Simulation summary

Task: estimate the r2SCAN+rVV10 result for Fm-3m CaF2(111) on Fd-3m Si(111), fit 3.
Answer: shortest distance across 1.75 Å